[SevenNet-l3i5+D3(BJ) (machine-learned potential)] ScGaAl₂N₄ [P4̄2m, #111], +0.75% shear deformation between [001] and [100]: energy relative to the unstrained cell = 0.209 meV/atom, shear stress = 0.768 GPa